Relaxed structures from a DFT study of these cases:
- an O vacancy with added 2 F near the interface of orthorhombic Hf0.5Zr0.5O2(100) on amorphous Al2O3
- an O vacancy near the interface of orthorhombic Hf0.5Zr0.5O2(100) on amorphous Al2O3

They can include metastable forms and reference structures, such as a clean host or a free molecule. Learned potentials proposed many of the starting structures, and made any amorphous part.

A periodic cell (Al54F2Hf25O180Zr25, charge -2), relaxed in HSE06:
286
Lattice="11.3069 0 0 0.0483 11.343 0 0 0 24.4208" pbc="T T T"
O 7.103 3.97 0.028
O 6.178 1.611 0.067
O 1.376 3.386 0.149
O 3.602 8.169 0.107
O 7.55 8.657 0.089
O 4.468 10.777 0.07
O 4.691 4.503 0.212
O 8.617 6.102 0.161
O 10.071 10.06 0.391
O 8.967 2.189 0.49
O 11.127 6.457 0.491
O 1.805 10.992 0.481
Zr 6.396 11.138 0.944
Zr 1.906 1.637 1.12
Zr 4.143 6.39 1.065
Zr 8.856 4.248 1.152
Zr 11.101 8.299 1.239
Hf 1.071 5.066 1.418
Hf 9.858 0.623 1.549
Hf 5.531 3.058 1.455
Hf 7.558 7.217 1.51
Hf 3.246 9.744 1.454
O 3.771 1.847 1.762
O 8.141 10.971 1.944
O 10.644 4.061 2.056
O 1.537 8.634 2.06
O 5.932 6.18 2.213
O 9.445 7.934 2.412
O 5.085 10.236 2.437
O 0.413 1.152 2.465
O 7.302 3.427 2.539
O 2.791 5.657 2.509
O 6.045 1.238 2.682
O 3.857 8.022 2.715
O 1.619 3.417 2.77
O 8.366 5.678 2.783
O 10.543 10.309 2.859
O 0.376 6.455 3.05
O 7.099 8.567 3.08
O 2.642 10.979 3.08
O 9.393 1.793 3.187
O 4.874 3.969 3.187
Zr 4.347 0.653 3.726
Zr 8.796 9.674 3.718
Zr 11.152 2.897 3.778
Zr 2.111 7.463 3.789
Zr 6.589 5.143 3.864
Hf 7.561 1.858 4.077
Hf 3.072 4.103 4.11
Hf 9.895 6.379 4.075
Hf 5.335 8.676 4.088
Hf 0.798 10.918 4.093
O 3.193 2.042 4.603
O 10.039 4.354 4.638
O 0.958 8.895 4.641
O 7.727 11.137 4.624
O 5.463 6.647 4.667
O 0.15 1.299 5.095
O 2.413 5.853 5.085
O 9.22 8.114 5.069
O 4.692 10.416 5.082
O 6.942 3.549 5.152
O 5.806 1.32 5.348
O 8.123 5.825 5.346
O 1.336 3.564 5.396
O 3.563 8.147 5.351
O 10.348 10.389 5.406
O 8.846 2.037 5.793
O 4.352 4.324 5.8
O 11.139 6.602 5.779
O 6.645 8.89 5.777
O 2.096 11.129 5.798
Zr 1.967 1.813 6.421
Zr 8.769 4.087 6.413
Zr 4.236 6.393 6.398
Zr 10.976 8.678 6.432
Zr 6.511 10.936 6.401
Hf 9.981 0.614 6.747
Hf 5.497 2.905 6.742
Hf 0.971 5.178 6.711
Hf 7.782 7.416 6.68
Hf 3.216 9.719 6.73
O 6.094 6.222 7.169
O 3.798 1.756 7.306
O 10.606 4.026 7.268
O 1.524 8.615 7.284
O 8.281 10.856 7.373
O 2.738 5.714 7.647
O 0.454 1.157 7.674
O 7.266 3.466 7.709
O 9.51 7.979 7.748
O 4.998 10.223 7.721
O 6.203 1.205 7.982
O 1.63 3.419 8.049
O 8.484 5.696 7.955
O 3.918 7.987 7.964
O 10.65 10.233 7.969
O 9.418 1.878 8.406
O 0.404 6.334 8.415
O 7.124 8.369 8.399
O 4.917 4.023 8.464
O 2.69 10.818 8.495
Zr 11.115 2.907 9.045
Zr 6.651 5.242 8.977
Zr 2.162 7.383 8.987
Zr 4.494 0.539 9.064
Zr 8.525 9.71 9.192
Hf 9.919 6.46 9.341
Hf 0.795 10.766 9.256
Hf 7.65 1.952 9.396
Hf 3.143 3.942 9.385
Hf 5.389 8.738 9.371
O 5.407 6.594 9.785
O 0.986 8.788 9.918
O 3.257 1.944 9.995
O 10.14 4.463 9.959
O 0.224 1.196 10.193
O 2.504 5.718 10.188
O 8.149 0.122 10.284
O 7.111 3.687 10.257
O 9.365 8.151 10.448
O 8.11 5.966 10.517
O 5.823 1.436 10.625
O 3.529 8.08 10.618
O 4.604 10.373 10.638
O 10.419 10.406 10.625
O 1.319 3.482 10.698
O 6.981 8.985 10.91
O 9.052 2.259 11.105
O 4.402 4.229 11.205
O 11.174 6.65 11.179
O 2.041 10.89 11.268
Zr 1.816 1.543 11.506
Zr 4.193 6.297 11.542
Zr 6.558 10.925 11.479
Zr 8.65 4.225 11.62
Zr 11.099 8.78 11.671
Hf 0.836 5.069 11.865
Hf 9.896 0.578 12.01
Hf 7.977 7.452 11.975
Hf 3.308 9.513 12.098
Hf 5.26 2.689 12.249
O 6.006 6.868 12.262
O 10.456 4.23 12.63
O 2.453 5.883 12.689
O 8.406 10.725 12.738
O 0.28 1.688 12.824
O 3.31 1.994 12.794
O 1.528 8.502 12.85
O 7.054 3.365 12.899
F 5.295 9.701 12.981
O 11.137 10.463 13.042
O 5.889 0.848 13.147
O 8.348 5.746 13.082
O 9.732 8.199 13.226
O 3.929 7.668 13.264
O 1.322 3.897 13.809
O 9.349 2.069 13.903
Al 10.894 3.016 13.862
Al 5.659 7.675 13.883
O 7.376 8.217 13.856
Al 2.209 7.113 13.975
O 2.891 10.298 13.998
O 4.475 3.742 14.104
Al 8.504 9.596 14.125
Al 2.853 3.012 14.162
Al 1.096 10.081 14.212
Al 7.841 2.794 14.351
O 0.492 6.434 14.499
Al 7.813 5.885 14.743
Al 6.144 0.368 14.822
O 5.986 6.052 14.762
Al 10.452 7.666 14.852
Al 4.576 5.075 15.21
O 7.463 10.586 15.246
F 2.787 8.085 15.348
O 0.471 8.806 15.31
Al 3.89 9.641 15.34
O 8.067 4.23 15.397
Al 1.002 4.939 15.375
O 2.835 5.581 15.381
O 6.844 1.862 15.454
O 10.807 3.908 15.542
O 5.293 8.511 15.452
O 9.558 9.432 15.588
O 0.818 11.24 15.647
O 2.324 2.436 15.653
O 9.099 6.721 15.734
O 4.82 11.242 15.778
Al 1.649 1.159 16.525
Al 11.125 9.989 16.515
Al 9.372 4.04 16.596
Al 8.376 10.275 16.783
O 3.067 9.957 16.852
O 4.555 4.879 16.972
Al 6.188 8.197 16.962
Al 7.337 1.965 17.137
O 9.083 2.365 17.165
O 1.18 5.235 17.224
Al 2.961 5.604 17.392
O 6.714 6.488 17.374
O 7.865 8.668 17.402
O 9.928 10.968 17.488
Al 4.289 11.126 17.493
Al 8.603 6.931 17.624
O 7.411 0.284 17.723
O 2.818 0.852 17.839
O 0.5 1.554 17.816
O 6.518 3.21 17.933
Al 6.058 4.869 17.888
O 3.18 7.274 17.91
Al 2.394 8.815 17.9
O 5.307 9.389 17.89
O 8.967 5.1 17.963
O 0.688 9.246 17.995
Al 10.132 1.275 18.096
O 10.338 7.134 18.319
Al 0.241 5.836 18.592
O 5.096 0.319 18.948
Al 1.66 1.117 19.197
O 3.089 5.231 19.308
Al 6.93 0.065 19.417
Al 11.299 8.312 19.367
O 1.232 6.994 19.503
O 5.875 4.974 19.649
O 3.1 9.248 19.599
Al 4.969 9.201 19.557
O 10.104 2.058 19.734
O 10.835 4.698 19.744
O 7.963 6.82 19.744
Al 3.087 6.999 19.821
O 1.637 2.808 19.854
Al 9.025 5.143 19.932
O 4.938 7.494 19.964
O 0.543 11.242 20.065
O 8.669 0.111 20.186
O 9.817 8.905 20.188
O 6.752 1.619 20.331
O 4.448 2.827 20.329
O 8.114 3.692 20.313
Al 3.024 3.816 20.293
O 6.341 10.008 20.33
Al 4.52 1.073 20.427
Al 11.306 3.148 20.395
Al 6.268 3.39 20.427
Al 6.305 6.479 20.358
O 2.83 0.505 20.461
Al 8.535 1.935 20.643
Al 2.015 10.263 20.741
Al 10.22 10.613 20.676
O 0.83 8.93 20.986
Al 8.886 7.693 21.158
O 9.328 5.988 21.552
O 3.042 7.127 21.796
O 5.02 0.293 21.965
O 2.482 4.278 21.965
O 7.725 8.733 22.026
O 0.14 2.74 22.112
O 6.431 6.267 22.087
Al 6.336 10.277 22.091
O 6.202 3.549 22.254
O 2.833 10.051 22.345
O 8.686 2.067 22.408
O 0.459 6.366 22.436
Al 0.244 8.123 22.422
O 10.297 10.549 22.428
O 5.299 8.884 22.567
Al 2.102 5.883 22.669
Al 3.608 8.518 22.808
Al 1.725 2.949 22.899
O 9.841 7.978 22.9
Al 3.637 0.126 23.073
Al 6.6 7.786 23.126
O 2.686 1.57 23.331
Al 10.044 5.994 23.296
Al 7.237 2.52 23.364
Al 10.134 2.465 23.429
Al 6.042 4.998 23.406
Al 8.838 9.583 23.42
O 7.412 10.856 23.404
O 10.019 4.222 23.771
O 0.806 8.937 23.835
Al 0.224 10.673 23.837
O 11.11 1.091 24.227
O 5.903 6.694 24.328
O 2.414 5.834 24.381

A periodic cell (Al54F2Hf25O180Zr25, charge +1, net moment 1 μB), relaxed in HSE06:
286
Lattice="11.3069 0 0 0.0483 11.343 0 0 0 24.4208" pbc="T T T"
O 6.205 1.602 0.083
O 7.121 3.963 0.051
O 3.624 8.166 0.117
O 7.559 8.671 0.107
O 4.494 10.769 0.086
O 1.4 3.385 0.17
O 4.713 4.498 0.225
O 8.635 6.105 0.168
O 10.092 10.069 0.4
O 8.99 2.19 0.499
O 11.147 6.459 0.506
O 1.825 10.99 0.504
Zr 6.422 11.12 0.939
Zr 1.923 1.633 1.132
Zr 8.875 4.25 1.149
Zr 4.16 6.38 1.062
Zr 11.116 8.308 1.236
Hf 1.085 5.063 1.419
Hf 5.548 3.047 1.458
Hf 7.569 7.214 1.508
Hf 3.26 9.735 1.457
Hf 9.878 0.622 1.552
O 3.789 1.832 1.795
O 8.164 10.964 1.959
O 10.656 4.062 2.079
O 1.549 8.624 2.074
O 5.938 6.192 2.234
O 9.46 7.928 2.421
O 0.427 1.148 2.487
O 2.803 5.652 2.522
O 5.096 10.227 2.458
O 7.314 3.423 2.557
O 6.065 1.228 2.693
O 3.867 8.011 2.729
O 1.633 3.41 2.783
O 8.375 5.675 2.794
O 10.564 10.299 2.871
O 0.389 6.438 3.079
O 7.111 8.559 3.094
O 2.658 10.964 3.101
O 9.409 1.787 3.205
O 4.889 3.962 3.204
Zr 4.356 0.648 3.712
Zr 8.803 9.668 3.699
Zr 11.156 2.902 3.771
Zr 2.124 7.44 3.779
Zr 6.596 5.139 3.857
Hf 7.569 1.857 4.063
Hf 3.082 4.096 4.104
Hf 9.894 6.382 4.065
Hf 5.34 8.664 4.077
Hf 0.815 10.907 4.09
O 3.201 2.036 4.622
O 7.746 11.134 4.623
O 10.035 4.357 4.662
O 5.467 6.633 4.696
O 0.974 8.875 4.652
O 0.166 1.295 5.118
O 2.427 5.84 5.113
O 9.233 8.115 5.084
O 4.707 10.405 5.106
O 6.955 3.548 5.174
O 5.822 1.312 5.356
O 1.33 3.56 5.4
O 8.114 5.844 5.371
O 3.572 8.137 5.375
O 10.397 10.381 5.432
O 8.864 2.051 5.809
O 4.368 4.32 5.822
O 11.147 6.593 5.798
O 6.647 8.879 5.788
O 2.111 11.108 5.821
Zr 1.963 1.8 6.39
Zr 8.768 4.101 6.393
Zr 4.243 6.378 6.393
Zr 11.024 8.643 6.386
Zr 6.527 10.917 6.37
Hf 9.995 0.634 6.702
Hf 5.508 2.891 6.722
Hf 0.977 5.16 6.708
Hf 7.779 7.439 6.698
Hf 3.268 9.71 6.727
O 6.097 6.29 7.24
O 3.792 1.751 7.295
O 10.594 4.012 7.297
O 1.542 8.615 7.306
O 8.335 10.843 7.298
O 0.468 1.128 7.722
O 7.278 3.434 7.741
O 2.742 5.686 7.686
O 9.54 7.975 7.761
O 5.059 10.225 7.775
O 6.158 1.171 8.009
O 1.622 3.405 8.038
O 8.47 5.694 7.976
O 3.909 7.974 7.992
O 10.668 10.214 8.015
O 0.396 6.317 8.446
O 7.188 8.547 8.441
O 9.426 1.798 8.455
O 4.924 4.012 8.466
O 2.7 10.832 8.494
Zr 4.4 0.602 9.018
Zr 11.12 2.883 9.026
Zr 6.653 5.183 8.986
Zr 2.135 7.394 8.989
Zr 8.878 9.721 9.044
Hf 3.122 4.008 9.336
Hf 9.902 6.403 9.349
Hf 0.831 10.826 9.28
Hf 7.621 1.899 9.37
Hf 5.397 8.619 9.372
O 5.408 6.574 9.804
O 3.213 1.974 9.938
O 7.749 11.203 9.93
O 10.094 4.389 9.986
O 0.974 8.831 9.957
O 2.484 5.74 10.202
O 0.206 1.2 10.288
O 7.066 3.627 10.311
O 9.322 8.134 10.429
O 8.09 5.91 10.531
O 4.755 10.368 10.472
O 3.534 8.084 10.645
O 10.307 10.442 10.599
O 5.783 1.387 10.673
O 1.318 3.496 10.695
O 6.779 8.923 11.005
O 8.903 2.05 11.129
O 4.387 4.22 11.197
O 11.144 6.639 11.202
O 2.115 10.936 11.22
Zr 1.871 1.597 11.508
Zr 8.638 4.176 11.635
Zr 4.175 6.273 11.561
Zr 11.054 8.772 11.645
Zr 6.572 10.925 11.589
Hf 0.833 5.064 11.88
Hf 7.891 7.429 11.948
Hf 10.014 0.647 12.137
Hf 3.296 9.529 12.08
Hf 5.326 2.728 12.228
O 5.981 6.72 12.331
O 10.463 4.146 12.63
O 2.458 5.881 12.673
O 8.417 10.735 12.676
O 3.39 1.973 12.768
O 0.384 1.666 12.907
O 7.117 3.357 12.945
O 1.502 8.507 12.888
F 5.192 9.834 12.953
O 11.163 10.422 13.014
O 8.381 5.737 13.083
O 5.991 0.864 13.182
O 9.681 8.175 13.206
O 3.932 7.682 13.305
O 1.377 3.891 13.804
O 7.303 8.283 13.781
O 9.43 1.988 13.895
Al 10.967 3.006 13.913
Al 5.652 7.596 13.932
Al 2.271 7.06 13.993
O 2.882 10.3 13.98
O 4.499 3.727 14.115
Al 8.501 9.588 14.062
Al 2.898 2.96 14.152
Al 1.1 9.99 14.197
Al 7.913 2.717 14.365
O 0.513 6.367 14.453
Al 7.82 5.768 14.746
Al 10.387 7.398 14.699
O 6.024 6.006 14.816
Al 6.182 0.363 14.861
Al 4.586 5.051 15.235
O 7.488 10.54 15.247
O 2.874 5.659 15.326
F 2.501 8.204 15.332
O 0.137 8.737 15.318
Al 3.896 9.674 15.334
O 8.163 4.152 15.393
Al 1.077 4.906 15.395
O 6.914 1.829 15.481
O 5.234 8.462 15.468
O 9.651 9.681 15.465
O 2.304 2.378 15.614
O 10.867 3.886 15.563
O 9.067 6.7 15.682
O 0.891 11.111 15.663
O 4.841 11.239 15.778
Al 1.691 1.095 16.527
Al 9.432 3.996 16.639
Al 11.144 10.039 16.628
Al 8.361 10.31 16.826
O 3.123 9.941 16.873
O 4.54 4.858 16.988
Al 6.2 8.183 16.964
Al 7.373 1.976 17.169
O 9.127 2.33 17.209
O 1.238 5.245 17.218
O 7.919 8.652 17.313
O 6.726 6.486 17.402
Al 3 5.622 17.477
Al 4.338 11.118 17.518
O 9.917 10.937 17.564
O 7.398 0.285 17.728
Al 8.615 6.921 17.673
O 2.862 0.848 17.842
O 0.517 1.47 17.8
O 6.547 3.238 17.906
Al 6.049 4.876 17.914
O 3.261 7.292 17.913
Al 2.452 8.817 17.949
O 5.379 9.406 17.901
O 9.032 5.103 17.955
O 0.739 9.25 17.992
Al 10.156 1.248 18.185
O 10.373 7.157 18.3
Al 0.273 5.858 18.585
O 5.12 0.303 18.987
Al 1.691 1.122 19.202
O 3.125 5.255 19.338
Al 6.964 0.086 19.446
Al 11.33 8.323 19.379
O 1.286 7.025 19.466
Al 5.03 9.224 19.575
O 3.149 9.258 19.623
O 5.893 4.977 19.671
O 8.008 6.824 19.727
O 10.163 2.105 19.765
O 1.672 2.827 19.824
O 10.883 4.733 19.755
Al 3.142 7.026 19.86
Al 9.071 5.151 19.953
O 4.989 7.514 19.977
O 8.735 0.154 20.139
O 0.567 11.24 20.061
O 9.843 8.913 20.191
O 6.798 1.638 20.337
O 4.481 2.831 20.341
O 8.142 3.713 20.318
Al 3.059 3.822 20.306
O 6.411 10.016 20.348
Al 0.058 3.188 20.421
Al 6.346 6.484 20.37
O 2.844 0.52 20.478
Al 4.533 1.08 20.45
Al 6.297 3.4 20.464
Al 8.581 1.968 20.655
Al 10.251 10.618 20.687
Al 2.042 10.274 20.76
O 0.86 8.931 20.99
Al 8.921 7.703 21.175
O 9.354 5.998 21.563
O 3.071 7.134 21.804
O 5.046 0.293 21.976
O 2.513 4.28 21.973
O 7.754 8.731 22.044
O 0.188 2.756 22.13
O 6.469 6.266 22.097
Al 6.362 10.281 22.108
O 6.237 3.544 22.278
O 8.724 2.075 22.418
O 0.486 6.371 22.441
Al 0.274 8.128 22.432
O 2.854 10.06 22.362
O 10.32 10.555 22.437
O 5.325 8.887 22.573
Al 2.127 5.886 22.674
Al 3.634 8.527 22.819
Al 1.769 2.956 22.922
O 9.871 7.984 22.916
Al 3.668 0.13 23.091
Al 6.622 7.786 23.134
Al 10.072 6.001 23.306
O 2.722 1.574 23.363
Al 7.276 2.51 23.386
Al 10.173 2.471 23.437
Al 6.073 4.995 23.417
Al 8.862 9.586 23.429
O 7.442 10.865 23.413
O 10.048 4.228 23.788
O 0.833 8.944 23.846
Al 0.249 10.679 23.843
O 11.141 1.096 24.243
O 5.929 6.69 24.34
O 2.432 5.83 24.389

A periodic cell (Al54Hf25O181Zr25), relaxed in r2SCAN:
285
Lattice="11.3069 0 0 0.0483 11.343 0 0 0 24.4208" pbc="T T T"
O 7.126 3.949 0.001
O 6.194 1.597 0.057
O 1.403 3.392 0.146
O 3.632 8.171 0.107
O 7.556 8.678 0.107
O 4.496 10.77 0.072
O 4.71 4.48 0.206
O 8.634 6.109 0.152
O 10.103 10.069 0.389
O 9.02 2.173 0.518
O 11.146 6.441 0.503
O 1.829 10.976 0.509
Zr 6.436 11.105 0.925
Zr 1.925 1.636 1.123
Zr 8.875 4.239 1.138
Zr 4.16 6.379 1.054
Zr 11.12 8.304 1.229
Hf 5.554 3.041 1.445
Hf 1.09 5.055 1.414
Hf 9.891 0.611 1.55
Hf 7.57 7.207 1.504
Hf 3.27 9.732 1.452
O 3.801 1.818 1.781
O 8.179 10.944 1.957
O 10.665 4.042 2.066
O 1.568 8.598 2.059
O 5.948 6.157 2.215
O 9.459 7.916 2.415
O 0.434 1.132 2.49
O 7.321 3.409 2.541
O 2.81 5.635 2.522
O 5.107 10.213 2.455
O 6.081 1.217 2.685
O 3.884 7.997 2.725
O 1.647 3.393 2.773
O 8.386 5.665 2.791
O 10.588 10.271 2.868
O 0.388 6.413 3.085
O 7.109 8.534 3.102
O 2.662 10.938 3.112
O 9.411 1.758 3.219
O 4.887 3.933 3.203
Zr 4.367 0.643 3.715
Zr 8.815 9.659 3.708
Zr 11.163 2.892 3.778
Zr 2.131 7.433 3.786
Zr 6.602 5.13 3.864
Hf 7.573 1.843 4.067
Hf 3.086 4.087 4.108
Hf 9.896 6.373 4.07
Hf 5.343 8.659 4.084
Hf 0.822 10.898 4.099
O 3.187 2.021 4.616
O 0.96 8.862 4.644
O 7.729 11.12 4.619
O 10.021 4.342 4.656
O 5.451 6.619 4.684
O 0.162 1.28 5.13
O 2.424 5.827 5.122
O 9.23 8.1 5.091
O 4.702 10.396 5.116
O 6.956 3.531 5.178
O 5.814 1.308 5.362
O 1.326 3.555 5.403
O 8.107 5.838 5.377
O 3.571 8.133 5.383
O 10.381 10.374 5.438
O 8.854 2.023 5.827
O 4.366 4.296 5.827
O 11.141 6.57 5.808
O 6.64 8.856 5.801
O 2.103 11.084 5.836
Zr 1.963 1.791 6.41
Zr 8.765 4.09 6.412
Zr 4.242 6.371 6.409
Zr 11.023 8.637 6.409
Zr 6.521 10.91 6.391
Hf 9.994 0.62 6.728
Hf 5.511 2.88 6.741
Hf 0.978 5.15 6.723
Hf 7.786 7.43 6.713
Hf 3.275 9.702 6.748
O 6.102 6.264 7.239
O 3.8 1.721 7.296
O 10.6 3.985 7.299
O 1.553 8.588 7.296
O 8.332 10.822 7.311
O 0.469 1.114 7.743
O 2.746 5.663 7.703
O 7.278 3.417 7.763
O 9.54 7.96 7.776
O 5.066 10.206 7.801
O 6.162 1.159 8.03
O 8.478 5.678 7.987
O 3.917 7.963 8.012
O 10.667 10.208 8.042
O 1.624 3.392 8.053
O 9.414 1.772 8.485
O 4.912 3.988 8.474
O 0.391 6.3 8.453
O 7.18 8.512 8.458
O 2.698 10.812 8.508
Zr 6.647 5.173 9.008
Zr 2.137 7.394 9.022
Zr 4.403 0.589 9.055
Zr 11.121 2.873 9.062
Zr 8.855 9.728 9.099
Hf 0.835 10.829 9.31
Hf 7.616 1.87 9.418
Hf 3.115 4.012 9.357
Hf 9.903 6.41 9.362
Hf 5.404 8.592 9.414
O 5.383 6.544 9.815
O 3.197 1.971 9.944
O 0.961 8.827 9.938
O 10.082 4.389 9.999
O 7.718 11.193 9.972
O 2.466 5.737 10.226
O 0.206 1.2 10.321
O 7.023 3.606 10.355
O 9.333 8.132 10.45
O 8.069 5.92 10.541
O 4.751 10.338 10.511
O 10.307 10.454 10.634
O 5.749 1.366 10.711
O 1.312 3.493 10.727
O 3.545 8.064 10.692
O 6.818 8.914 11.006
O 8.9 2.051 11.155
O 4.38 4.228 11.188
O 11.14 6.627 11.196
O 2.131 10.93 11.231
Zr 1.886 1.576 11.557
Zr 4.149 6.259 11.621
Zr 8.628 4.193 11.66
Zr 11.078 8.781 11.684
Zr 6.512 10.879 11.713
Hf 0.799 5.059 11.902
Hf 7.928 7.45 11.98
Hf 3.385 9.535 12.135
Hf 9.998 0.646 12.173
Hf 5.35 2.755 12.218
O 5.926 6.872 12.328
O 10.456 4.135 12.662
O 2.415 5.872 12.704
O 8.437 10.717 12.706
O 3.427 2.002 12.795
O 1.526 8.508 12.84
O 0.381 1.668 12.95
O 7.105 3.413 12.972
O 8.357 5.752 13.083
O 11.149 10.434 13.072
O 6.054 0.944 13.218
O 9.754 8.195 13.24
O 5.195 9.778 13.166
O 3.815 7.702 13.504
O 7.407 8.254 13.839
O 9.402 2.016 13.928
O 1.381 3.884 13.905
Al 5.649 7.814 13.89
Al 10.956 3 13.956
Al 2.119 7.094 13.974
O 2.846 10.375 13.963
O 4.448 3.896 14.077
Al 8.604 9.569 14.112
Al 2.934 2.985 14.193
Al 1.131 10.045 14.227
Al 7.908 2.808 14.402
O 0.416 6.37 14.42
Al 7.824 5.9 14.763
O 6.026 6.137 14.789
Al 6.321 0.415 14.868
Al 10.473 7.652 14.889
Al 4.188 9.883 15.047
Al 4.561 5.242 15.178
O 7.64 10.613 15.243
O 0.703 8.662 15.33
O 8.127 4.25 15.417
Al 0.99 4.97 15.4
O 2.817 5.885 15.371
O 6.933 1.905 15.521
O 5.328 8.546 15.492
O 10.833 3.893 15.59
O 9.714 9.345 15.583
O 0.805 11.184 15.636
O 2.472 2.298 15.657
O 9.114 6.722 15.75
O 4.914 0.001 15.782
Al 1.687 1.068 16.509
O 3.196 9.809 16.546
Al 11.217 9.92 16.55
Al 9.398 4.049 16.648
Al 8.461 10.268 16.814
O 4.522 4.905 16.923
Al 6.205 8.193 16.982
Al 7.371 1.978 17.212
O 9.118 2.372 17.208
O 1.209 5.238 17.216
Al 2.973 5.651 17.427
O 6.72 6.491 17.399
O 7.896 8.676 17.393
O 10.005 10.937 17.494
Al 4.357 11.023 17.454
O 7.468 0.272 17.724
Al 8.629 6.943 17.661
O 2.783 0.585 17.831
O 0.556 1.566 17.782
Al 2.519 8.894 17.813
Al 6.02 4.883 17.878
O 3.202 7.312 17.905
O 5.324 9.401 17.902
O 6.519 3.229 17.971
O 9.014 5.122 17.994
O 0.801 9.255 17.996
Al 10.194 1.265 18.098
O 10.397 7.173 18.279
Al 0.255 5.838 18.598
O 5.13 0.324 18.914
Al 1.692 1.097 19.188
O 3.13 5.246 19.293
Al 6.968 0.058 19.414
Al 0.071 8.319 19.367
O 1.259 6.962 19.527
O 3.147 9.316 19.547
O 5.884 4.998 19.642
Al 4.999 9.222 19.58
O 10.151 2.045 19.736
O 8 6.845 19.731
O 1.675 2.809 19.814
O 10.864 4.697 19.754
Al 3.105 7.014 19.826
Al 9.055 5.137 19.952
O 4.956 7.513 19.963
O 0.576 11.241 20.048
O 8.701 0.102 20.188
O 9.879 8.903 20.184
O 6.786 1.617 20.312
O 4.48 2.83 20.277
O 8.143 3.687 20.306
Al 3.057 3.82 20.274
Al 6.333 6.498 20.347
O 6.389 10.005 20.325
Al 4.563 1.079 20.403
Al 0.043 3.144 20.392
Al 6.293 3.395 20.375
O 2.865 0.537 20.474
Al 8.573 1.931 20.642
Al 2.061 10.283 20.733
Al 10.257 10.618 20.672
O 0.9 8.928 20.982
Al 8.926 7.704 21.153
O 9.347 5.993 21.557
O 3.073 7.133 21.793
O 5.073 0.304 21.953
O 2.52 4.275 21.951
O 7.765 8.74 22.034
O 0.179 2.73 22.109
O 6.463 6.273 22.077
Al 6.385 10.282 22.085
O 6.202 3.547 22.217
O 2.877 10.064 22.338
O 8.706 2.062 22.413
O 0.485 6.36 22.435
Al 0.288 8.122 22.414
O 10.342 10.556 22.425
O 5.334 8.893 22.563
Al 2.131 5.879 22.658
Al 3.639 8.525 22.806
Al 1.766 2.945 22.895
O 9.883 7.984 22.911
Al 3.692 0.137 23.063
Al 6.626 7.787 23.124
O 2.726 1.568 23.346
Al 7.219 2.506 23.316
Al 10.075 5.992 23.291
Al 10.164 2.454 23.428
Al 6.061 4.989 23.382
Al 8.879 9.589 23.417
O 7.463 10.871 23.396
O 10.049 4.216 23.767
O 0.852 8.935 23.83
Al 0.27 10.675 23.832
O 11.16 1.092 24.232
O 5.928 6.685 24.325
O 2.43 5.832 24.378
